First-principles data

Calculations on the decomposition of SiH3F* into SiH3* and F* over the Mo/Si-terminated (110) facet of MoSi2 in its tetragonal phase with rev-vdW-DF2 (remark: this method missed its lab check; it probably has a faster way to split) yield an activation energy from the adsorbed reactant of 0.64 eV and an energy of the activated complex relative to the reactant in the gas phase of -0.71 eV.

With optB88-vdW//rev-vdW-DF2, we obtain for the reaction CH3C(CH)(CH2)NH2* → CH3C(C)(CH2)NH2* + H* on Mo/N-terminated β-Mo2N(001) (remark: the same calculation in rev-vdW-DF2 missed its lab check) an activation energy from the adsorbed reactant of 0.38 eV.

Calculations on the reaction CH3CH2CH2C* → CH3CH2CHC* + H* on Al-terminated Al3Ti(110) with RPBE//rev-vdW-DF2 yield an activation energy from the adsorbed reactant of 0.75 eV.

With rev-vdW-DF2, we obtain for the reaction SiBr2N(CH3)2* → N(CH3)2* + SiBr2* on Si-terminated TiSi(210) (axes b < c < a) (remark: this method missed its lab check) an activation energy from the adsorbed reactant of 0.76 eV.

With r2SCAN+rVV10//rev-vdW-DF2, we obtain for the reaction CHCHC* → CHC* + CH* on N/Ti-terminated TiN(100) (remark: the same calculation in rev-vdW-DF2 missed its lab check) an activation energy from the adsorbed reactant of 1.85 eV.

With r2SCAN+rVV10//rev-vdW-DF2, we obtain for the reaction CH3N(CH)CH2* → CH3N(CH)CH* + H* on Ir(111) (remark: the same calculation in rev-vdW-DF2 missed its lab check) an activation energy from the adsorbed reactant of 0.52 eV.

With optB88-vdW//rev-vdW-DF2, we obtain for the elementary step AlH(CH3)* → AlH* + CH3* on Al3Sc(111) with mixed Al/Sc termination (remark: the same calculation in rev-vdW-DF2 missed its lab check) an activation energy from the adsorbed reactant of 1.31 eV.

Calculations on MoO2Br2* → MoO2Br* + Br* on Mo(110) already carrying 14.3 × 10¹⁴ Zn adatoms/cm² (periodic surface cell of 1.12 square nanometres) with r2SCAN+rVV10//rev-vdW-DF2 (remark: the same calculation in rev-vdW-DF2 missed its lab check on clean surfaces' barriers; the barrier may be far too high, as the path may not begin at the reactant's lowest pose; DFT didn't follow the whole path) yield an activation energy from the adsorbed reactant of 0.48 eV and an energy of the activated complex relative to the reactant in the gas phase of -1.34 eV.

With RPBE//rev-vdW-DF2, we obtain for the reaction C2* → 2 C* on Si-terminated HfSi(210) (axes b < c < a) (remark: the saddle has no imaginary mode on a rigid slab; the surface itself rearranges) an activation energy from the adsorbed reactant of 1.75 eV.

Calculations on the surface reaction OH(ads) → H(ads) + O(ads) on Ru(0001) with r2SCAN+rVV10//rev-vdW-DF2 (remark: the same calculation in rev-vdW-DF2 missed its lab check) yield an activation energy from the adsorbed reactant of 0.96 eV.

With rev-vdW-DF2, we obtain for C2H2(ads) → 2 CH(ads) on NiAl(110) with Al/Ni termination (remark: this method missed its lab check) an activation energy from the adsorbed reactant of 1.49 eV and an energy of the activated complex relative to the reactant in the gas phase of -0.66 eV.

With rev-vdW-DF2, we obtain for the reaction IrH(CO)3* → Ir(CO)3* + H* on Al/Ir-terminated IrAl(110) (remark: this method missed its lab check) an activation energy from the adsorbed reactant of 0.05 eV.

With optB88-vdW//rev-vdW-DF2, we obtain for the reaction cyclo[CCCH2CHCHCHCHCH]* → cyclo[CCCHCHCHCHCHCH]* + H* on Si-terminated IrSi(011) (axes b < a < c) (remark: the same calculation in rev-vdW-DF2 missed its lab check; the barrier may be far too high, as the path may not begin at the reactant's lowest pose) an activation energy from the adsorbed reactant of 1.62 eV.

With optB88-vdW//rev-vdW-DF2, we obtain for the reaction CH3C(CH3)NCCH2* → CH3C(CH3)NC* + CH2* on Ni/Si-terminated NiSi(111) (remark: the same calculation in rev-vdW-DF2 missed its lab check) an activation energy from the adsorbed reactant of 0.77 eV.

With rev-vdW-DF2, we obtain for splitting of CCCCC* into CCCC* and C* on Al-terminated θ-CuAl2(001) (remark: this method missed its lab check; the surface itself rearranges) an activation energy from the adsorbed reactant of 1.86 eV.

Calculations on the reaction COOH* → CO* + OH* on Si-terminated PtSi(011) (axes b < a < c) with optB88-vdW//rev-vdW-DF2 (remark: the same calculation in rev-vdW-DF2 missed its lab check) yield an activation energy from the adsorbed reactant of 0.63 eV.

With r2SCAN+rVV10//rev-vdW-DF2, we obtain for the reaction Hf(N(CH3)2)2* → Hf(CH3NCH2)(N(CH3)2)* + H* on Hf/N-terminated HfN(100) (remark: the same calculation in rev-vdW-DF2 missed its lab check; the program warned about an electronic state; the barrier may be too low, as DFT didn't follow the whole path) an activation energy from the adsorbed reactant of 0.57 eV.

With rev-vdW-DF2, we obtain for SiHI2* → SiI2* + H* on the Si-terminated Mo3Si(110) surface (remark: this method missed its lab check) an activation energy from the adsorbed reactant of 0.62 eV.

Calculations on the elementary step SiClF3* → SiF3* + Cl* on the Ni-terminated (100) surface of δ-Ni2Si (axes b < a < c) with optB88-vdW//rev-vdW-DF2 (remark: the same calculation in rev-vdW-DF2 missed its lab check) yield an activation energy from the adsorbed reactant of 0.37 eV and an energy of the activated complex relative to the reactant in the gas phase of -0.18 eV.

Calculations on the dissociation of adsorbed CHCHC(CHC)CHCH into adsorbed CHCHC(CHC)CHC and H on Ni(111) with r2SCAN+rVV10//rev-vdW-DF2 (remark: the same calculation in rev-vdW-DF2 missed its lab check) yield an activation energy from the adsorbed reactant of 0.61 eV.

With r2SCAN+rVV10//rev-vdW-DF2, we obtain for bond cleavage in Ta(NH)I* yielding TaNI* + H* on ε-TaN(10-11) terminated by N atoms (remark: the same calculation in rev-vdW-DF2 missed its lab check) an activation energy from the adsorbed reactant of 0.87 eV.

Calculations on the reaction Ta(CH3C(CH2)(CH3)N)(N(CH3)2)3* → Ta(N(CH3)2)3* + CH3C(CH2)(CH3)N* on Si-terminated TaSi2(10-12) with RPBE//rev-vdW-DF2 (remark: the barrier may be far too high, as the path may not begin at the reactant's lowest pose) yield an activation energy from the adsorbed reactant of 2.77 eV.

With rev-vdW-DF2, we obtain for HCN* → CN* + H* on the Si-terminated Mo5Si3(110) surface (remark: this method missed its lab check; a much lower path may exist) an activation energy from the adsorbed reactant of 1.04 eV and an energy of the activated complex relative to the reactant in the gas phase of -0.61 eV.

With r2SCAN+rVV10//rev-vdW-DF2, we obtain for the reaction CH3N(CH3)CH2C(CH3)O* → CH3N(CH3)CH2C(CH2)O* + H* on Cu(111) (remark: the same calculation in rev-vdW-DF2 missed its lab check) an activation energy from the adsorbed reactant of 0.84 eV and an energy of the activated complex relative to the reactant in the gas phase of -0.36 eV.